We ran transition-state theory on r²SCAN+rVV10 on a single zinc atom on the (100) face of aluminum (remark: this method missed its lab check on barriers; the prefactor is assumed, and may be tenfold off) and found that its rate per path of exchange with a surface atom (25 °C) is 660000 s⁻¹, its rate per path of exchange with a surface atom (100 °C) is 1.7e+07 s⁻¹, its rate per path of exchange with a surface atom (250 °C) is 6.8e+08 s⁻¹ and its rate per path of exchange with a surface atom (400 °C) is 5.3e+09 s⁻¹.
When a single manganese atom on the (100) face of gold is calculated with transition-state theory on RPBE with r²SCAN+rVV10's prefactor (remark: the same calculation in r2SCAN+rVV10 missed its lab check on barriers; the prefactor is assumed, and may be tenfold off; only a scale, as the barrier is under 3 kT), the rate per path of exchange with a surface atom (100 °C) is 2.7e+11 s⁻¹, the rate per path of exchange with a surface atom (250 °C) is 5.9e+11 s⁻¹ and the rate per path of exchange with a surface atom (400 °C) is 9.2e+11 s⁻¹.
When a single Ti atom adsorbed on Cu(110) at a biaxial strain of −3% is calculated with transition-state theory on RPBE with r²SCAN+rVV10's prefactor (remark: not checked against measurements; the adatom is metastable, as it's lower once it enters or rearranges the surface; the prefactor is assumed, and may be tenfold off), the rate per path of exchange with a surface atom (25 °C) is 9.5e+10 s⁻¹.